{"formula": "glassy HfOF₂", "case": "reaction Hf* + 4 F* + 3 HCl(g) → Hf vacancy + HfFCl3(g) + 3 HF(g) at a top Hf atom (originally bonded to 6 F), surface unit cell of 1.39 nm²", "xc": "HSE06-D3(BJ)//r2SCAN+rVV10", "remark": "r2SCAN+rVV10 missed its lab check on which materials etch; one site of one small amorphous model", "overall reaction energy per atom removed [eV]": 2.92}
{"formula": "zincblende AlN with 4.17% Er cation substitution", "case": "unstressed, disorder represented by a single Al₄₆Er₂N₄₈ quasirandom cell", "xc": "r2SCAN+rVV10", "mean Bader charge of Al [e]": 2.49, "mean Bader charge of Er [e]": 1.87, "mean Bader charge of N [e]": -2.46}
{"formula": "HF adsorbed on amorphous HfO2 with 6.7 F per nm²", "case": "coverage 0.84 per nm², reacted: split into F (on Hf) and H (on O), 1 F-H bond opened", "xc": "r2SCAN+rVV10", "remark": "not checked against measurements; one small patch, and a learned potential made the glass; the surface is metastable, as it has a lower form; other products may be lower", "reactive adsorption energy from the gas (negative if exothermic) [eV]": -1.53}
{"formula": "amorphous SiO2 with 2.1 OSiMe3 and 2.1 OH per nm²", "case": "etch step (*O)3Si(OSi(CH3)3) + HF(g) → (*O)3SiF + Si(CH3)3(OH)(g) (HF replacing OSi(CH3)3), at the Si that starts bonded to O at 1.59, O at 1.61, O at 1.65 and O at 1.65 Å, whose 1.59 Å bond breaks, 1.45 nm² cell", "xc": "r2SCAN+rVV10", "remark": "one patch of a glass that a learned potential made; one site of one small amorphous model", "length of the new Si-F bond in the product [Å]": 1.57}
{"formula": "rutile tin dioxide", "case": "Mg_Sn, lowest-energy structure taken separately for each charge", "xc": "HSEsol", "remark": "the supercell may bias an open shell's anisotropy; not checked against measurements", "slope of the formation energy with tensile biaxial strain in the (001) plane (charge -1, Fermi level at the valence band top) [meV/%]": -54, "slope of the formation energy with tensile strain under uniaxial stress along [100] (charge -1, Fermi level at the valence band top) [meV/%]": -11}
{"formula": "a-Ga-Zn-O (cation ratio Ga:Zn = 1:1)", "case": "Zn atom (bonded to 4 O; 3.89 Å from the defect) at an O vacancy (charge +2; the missing O was bonded to 2 Ga and 1 Zn; nearest metals Ga at 1.9 Å, Ga at 2.0 Å, Zn at 2.2 Å, Zn at 3.1 Å and Ga at 3.2 Å)", "xc": "r2SCAN", "remark": "not checked against measurements; a learned potential made the glass; without the cell's charged background, about 0.2 eV higher per unit of positive charge; with the core hole its sign may differ", "initial-state Zn 1s binding-energy shift (relative to its element's mean in the defect-free film) [eV]": 0.80, "initial-state Zn 1s binding-energy shift (relative to the same atom without the defect) [eV]": 0.42}
{"formula": "single Fe atom on free-standing ML 1H-MoS₂ with a pair of nearest-neighbour vacant S columns", "xc": "rev-vdW-DF2 on r2SCAN+rVV10 geometries", "remark": "not checked against measurements; assumes that the spin changes freely; leaving the opening costs more", "barrier to pass through the sheet from where it lands [eV]": 1.50}
{"formula": "a-In–Ga–Zn–O with cation ratio In:Ga:Zn = 2:1:1", "case": "In atom (with a share of the trapped electrons; neighbours O at 2.12, 2.19, 2.26 and 2.32 Å; nearest metal Ga at 2.67 Å; 1.79 Å from the defect) at an O vacancy (charge 0; the missing O was bonded to 3 In and 1 Ga; nearest metals In at 1.8 Å, Ga at 1.9 Å, In at 2.6 Å, In at 3.4 Å and In at 3.6 Å)", "xc": "r2SCAN", "remark": "a learned potential made the glass", "gain of s electrons in the atom's sphere (relative to the same atom without the defect)": 0.10}
{"formula": "Mo adatom on a free-standing 1H-MoSe₂ monolayer with a V_Se2 column vacancy (top and bottom Se of the same column missing)", "case": "adsorption minimum, periodically repeated 79-atom sheet", "xc": "HSE06+rVV10 on r2SCAN+rVV10 geometries", "highest filled level relative to the vacuum (on the atom's side) [eV]": -5.28, "lowest empty level relative to the vacuum (on the atom's side) [eV]": -4.11}
{"formula": "hydrogenated amorphous silicon carbonitride (SiCN:H) with 39% H (modelled as Si36N22C28H54)", "case": "reaction Si-C + HCl → Si-Cl + H-C of one molecule with one Si-C bond, mean over 3 typical bonds", "xc": "PBE0-D3(BJ) on r2SCAN+rVV10 geometries", "remark": "the same calculation in r2SCAN+rVV10 missed its lab check on reaction energies; the glass is a bond-switching model; many such bonds gave no path", "reaction energy (from the free gas and the empty glass, negative if favourable) [eV]": 0.31}
{"formula": "gas-phase ion-pair formation e⁻ + ZrCl3(dmp) → ZrCl2(dmp)⁺ + Cl⁻ + e⁻", "case": "dmp: 3-dimethylaminopropyl", "xc": "ωB97M-V//ωB97X-D3(BJ)", "remark": "not checked against measurements", "thermochemical threshold energy at 0 K [eV]": 6.97}
{"formula": "In₂O₃ in the amorphous phase", "case": "O atom (bonded to 3 In; 2.69 Å from the defect) at interstitial H (charge -1; as a hydroxyl; nearest metals In at 2.7 Å, In at 2.9 Å, In at 2.9 Å, In at 3.0 Å and In at 3.2 Å)", "xc": "r2SCAN", "remark": "such values missed their lab check; a learned potential made the glass; the structure isn't a minimum in HSE06; it may ionize in a larger cell; metals trap two of the electrons, and in HSE06 such forms are almost never as stable as charge +1; includes a lasting rearrangement of the glass", "quadrupole coupling C_Q of ¹⁷O [MHz]": 5.22, "field-gradient asymmetry η": 0.34}
{"formula": "bare TiN(100)", "case": "full inhibitor layer of trimethoxy(propyl)silane (bound by Si(nPr)(OMe)3 → SiC5H13O2* + CH3O*), 1.78 nm² cell, 1.7 molecules per nm²", "xc": "r2SCAN+rVV10", "remark": "its electronic state is in doubt", "mean length of the Si-N bonds to the surface [Å]": 1.69, "mean length of the O-Ti bonds to the surface [Å]": 2.30, "mean Bader charge of a molecule's largest adsorbed fragment [e]": 0.72, "change in the cell's dipole moment from the uninhibited surface (positive if its positive end points outward) [e Å]": 0.80}
{"formula": "a-In–Ga–Zn–O with cation ratio In:Ga:Zn = 2:2:1", "case": "O atom (bonded to 2 In and 1 Ga at 1.92 to 2.12 Å), quenched, defect-free, sample ID 4", "xc": "r2SCAN", "remark": "such values missed their lab check; a learned potential made the glass", "quadrupole coupling C_Q of ¹⁷O [MHz]": 3.50, "field-gradient asymmetry η": 0.75}
{"formula": "a shorted capacitor of polar (Pca21) Hf0.5Zr0.5O2 (111) between N-ended MoN(0001) electrodes", "case": "6 cation planes thick, ordered alloy, NiAs-type MoN strained to fit the film, abrupt single-domain model, polarization counted from cubic fluorite, at the interface that the polarization points away from", "xc": "r2SCAN+rVV10", "remark": "not checked against measurements; the electrode is strained by up to 5.4%; an electrode reconstructed", "areal density of contacts from the film's Zr to the electrode's Mo [per nm²]": 4.4, "shortest length of contacts from the film's Zr to the electrode's Mo [Å]": 3.86, "mean length of contacts from the film's Zr to the electrode's Mo [Å]": 3.86}
{"formula": "gaseous Fe(CO)3(OH2)", "case": "name: aquatricarbonyliron", "xc": "ωB97M-V//ωB97X-D3(BJ)", "remark": "a ground state's spin is unsure", "Fe 3d share of the extra electron's orbital in the fragmented anion [%]": 43, "C 2p share of the extra electron's orbital in the fragmented anion [%]": 30, "O 2p share of the extra electron's orbital in the fragmented anion [%]": 19, "share of the extra electron's orbital in the fragmented anion that lies outside the free atoms' occupied shells [%]": 5, "root-mean-square radius of the extra electron's orbital in the fragmented anion [Å]": 1.7}